Computed values

diamond cubic silicon (space group #227), In_Si-C_Si complex, overall spin moment 1 μB when the defect charge is 0, 0 μB when it is -1
functional: HISS
remark: from an extrapolated curve; such barriers missed their lab check, and real ones can be far lower
Marcus capture barrier (electron capture at charge 0): 1.78 eV
classical capture barrier from the configuration-coordinate curves (hole capture at charge -1): 0.00 eV
Marcus capture barrier (hole capture at charge -1): 0.00 eV

4H-silicon carbide, V_C-F_C complex, on two quasi-cubic C lattice sites, total spin moment 0 μB in the +3 charge state and 1 μB in the +2 charge state, a metastable rather than ground state in the +3 charge state
functional: HSE06
remark: such barriers missed their lab check, and real ones can be far lower
Marcus capture barrier (electron capture at charge +3): 1.17 eV
classical capture barrier from the configuration-coordinate curves (hole capture at charge +2): 0.09 eV
Marcus capture barrier (hole capture at charge +2): 0.06 eV

beta-gallium oxide, V_O-Be_Ga complex, Ga site with 4 O neighbours at a mean 1.84 Å and O site with 3 Ga neighbours at a mean 1.91 Å, magnetic moment 1 μ_B at q = 0 and 0 μ_B at q = -1, metastable configuration at q = -1
functional: HSE06
remark: one charge is never the lowest (negative U); the host also self-traps holes; from an extrapolated curve; such barriers missed their lab check, and real ones can be far lower
Marcus capture barrier (hole capture at charge -1): 0.78 eV

zinc-blende GaAs (space group F-43m), Be on Ga's site next to a vacancy of As, net spin 0 μB at charge +2 and 1 μB at charge +1
functional: DD-r2SCAN
remark: one charge is never the lowest (negative U); other motions may carry the capture; such barriers missed their lab check, and real ones can be far lower
Marcus capture barrier (electron capture at charge +2): 0.13 eV